Simulation summary

Within the study of a molecule's splitting in DFT (r2SCAN, on a path from the gas that only a learned potential relaxed), ZrRhGe(101) in Pnma, no. 62 (remark: on (101)) is found to have a barrier to splitting gaseous H2 in r2SCAN of 0 eV.
Within r2SCAN, Ba2Nb5O9(001) in P4/mmm, no. 123 (remark: on the BaO side of (001), next to Ba and O) is found to have a barrier to splitting gaseous H2 in r2SCAN of 0.271 eV, an energy of H2's fragments side by side in r2SCAN of 0.26 eV and a transition-state energy for splitting H2 in r2SCAN of 0.27 eV.
Within r2SCAN, HfTaGe(001) in I4/mmm, no. 139 (remark: on (001), next to Hf) is found to have a barrier to splitting gaseous H2 in r2SCAN of 0.211 eV, a barrier to splitting adsorbed H2 in r2SCAN of 0.50 eV, a transition-state energy for splitting H2 in r2SCAN of 0.21 eV and an energy of H2's fragments side by side in r2SCAN of -0.17 eV.